Computed values

- Sr<sub>2</sub>LuOsO<sub>6</sub> in No. 14: r2SCAN meta-GGA mean atoms-in-molecules (AIM) charge on Sr 1.62 e, mean atoms-in-molecules (AIM) charge on Lu 2.16 e, mean atoms-in-molecules (AIM) charge on Os 2.35 e, mean atoms-in-molecules (AIM) charge on O -1.29 e
- Ca2Rh5InB2 in P4/mbm: r2SCAN meta-GGA density of electronic states at ε<sub>F</sub> 0.32 per eV per atom
- RbBaPdF<sub>6</sub> in No. 74: r2SCAN meta-GGA Rb 4p PDOS per atom integrated over occupied states 6.0, mean energy of the filled rubidium 4p states measured from the valence band edge -8.79 eV, Ba 5p PDOS per atom integrated over occupied states 5.9, mean energy of the filled barium 5p states measured from the valence band edge -10.31 eV, Pd 4d PDOS per atom integrated over occupied states 7.9, mean energy of the filled palladium 4d states measured from the valence band edge -2.90 eV
- Hf<sub>2</sub>AlSi<sub>3</sub> in No. 38: r2SCAN meta-GGA ρλ along the worst axis 34.2 ×10⁻¹⁶ Ω m²